Formula, Space group, Case, Functional, Volume [Å³ per atom]
trigonal In5GaSb6, P3m1, -, DFT (r2SCAN), 34.2
tetragonal Rb2NbBr2I4, I4/mmm, -, DFT-PBEsol, 37.0
Mn4AlC2As, P-6m2, spins ferromagnetic, DFT (r2SCAN), 11.4
monoclinic Hf4Pd3Au, Pm, -, MACE-MPA-0 (machine-learned potential), 19.0
trigonal Nb3CrAl2Si2, P3m1, -, DFT (r2SCAN), 16.8
orthorhombic Sc3Hf2ZrRu3Ir3, Imm2, -, DFT (r2SCAN), 16.8
monoclinic TiMo3N4, P2/m, +1.5% isotropic strain within the (001) plane, DFT-PBEsol, 9.9
monoclinic NiCu6, C2/m, -1.5% axial strain in the [010] direction, SevenNet-l3i5 (machine-learned potential), 11.6